Calculated properties

* bare Ru(0001), reaction Ru(EtCp)2 → C14H17Ru* + H* (by C-H scission; Ru(EtCp)2 = bis(ethylcyclopentadienyl)ruthenium) at a full inhibitor layer of 1,3-diisopropylimidazol-2-ylidene (bound by IiPr → C9H15N2* + ½ H2; 1.9 per nm²), less one molecule per cell,, 1.57 nm² cell: rev-vdW-DF2//r2SCAN+rVV10 (remark: not checked against measurements) saddle-point energy relative to the isolated reactants -0.44 eV, E<sub>a</sub> from the adsorbed state 0.02 eV, E<sub>TS</sub>(inhibited) − E<sub>TS</sub>(uninhibited), each at its best site 1.40 eV, reaction energy to the adsorbed products, relative to the separated reactants -1.35 eV
* a-HfO<sub>2</sub> with a surface OH coverage of 6.7 per nm², reaction [C7H5O2]* + Hf(NMe2)4 → NMe2* + [C7H5O2]Hf(NMe2)3* (Hf(NMe2)4 = tetrakis(dimethylamido)hafnium) at a full inhibitor layer of benzoic acid (bound by PhCOOH + OH* → C7H5O2* + H2O; 5.0 per nm²), cell footprint 1.19 nm²: r2SCAN+rVV10 (remark: not checked against measurements; from a constrained structure, not a true saddle; one patch of a glass that a learned potential made) saddle-point energy relative to the isolated reactants 5.63 eV, E<sub>a</sub> from the adsorbed state 6.37 eV
* bare W(110) surface, reaction Hf(NMe2)4 → Hf(NMe2)3* + NMe2* (Hf(NMe2)4 = tetrakis(dimethylamido)hafnium) at a full inhibitor layer of imidazole (bound by imidazole → C3H3N2* + ½ H2; 6.1 per nm²), cell footprint 1.48 nm²: rev-vdW-DF2//r2SCAN+rVV10 (remark: not checked against measurements; from a constrained structure, not a true saddle) saddle-point energy relative to the isolated reactants 5.16 eV, E<sub>a</sub> from the adsorbed state 5.75 eV, E<sub>TS</sub>(inhibited) − E<sub>TS</sub>(uninhibited), each at its best site 8.16 eV
* bare TiN(100) surface, reaction [C4H9S]* + SiH3(NSi2H6) → NSi2H6* + [C4H9S]SiH3 at a full inhibitor layer of butanethiol (bound by BuSH → C4H9S* + ½ H2; 5.6 per nm²), cell footprint 1.78 nm²: r2SCAN+rVV10 (remark: not checked against measurements; from a constrained structure, not a true saddle; the reference layer relaxed to a lower form) saddle-point energy relative to the isolated reactants 4.24 eV, E<sub>a</sub> from the adsorbed state 4.56 eV
* a-SiO<sub>2</sub> with a surface OH coverage of 4.1 per nm², reaction [C2H3O2]* + Mo(MeCp)(CO)2(NO) → [C2H3O2]Mo(MeCp)(CO)(NO)* + CO (Mo(MeCp)(CO)2(NO) = dicarbonyl(methylcyclopentadienyl)(nitrosyl)molybdenum) at a full inhibitor layer of acetic acid (bound by AcOH + OH* → C2H3O2* + H2O; 3.4 per nm²), cell footprint 1.45 nm²: HSE06-D3(BJ)//r2SCAN+rVV10 (remark: not checked against measurements; from a constrained structure, not a true saddle; one patch of a glass that a learned potential made; the slab has a lower form) saddle-point energy relative to the isolated reactants 0.82 eV, E<sub>a</sub> from the adsorbed state 1.58 eV
* bare Cu(100) surface, reaction [C6H5N]H* + Hf(NMe2)4 → [C6H5N]Hf(NMe2)3* + HNMe2 (Hf(NMe2)4 = tetrakis(dimethylamido)hafnium) at a full inhibitor layer of aniline (bound by aniline → C6H6N* + ½ H2; 3.9 per nm²), less one molecule per cell,, cell footprint 1.01 nm²: optB88-vdW//r2SCAN+rVV10 (remark: not checked against measurements) saddle-point energy relative to the isolated reactants -0.04 eV, E<sub>a</sub> from the adsorbed state 1.29 eV, reaction energy to the adsorbed products, relative to the separated reactants -0.89 eV, ΔE<sub>rxn</sub> (separated reactants → separated products) -0.04 eV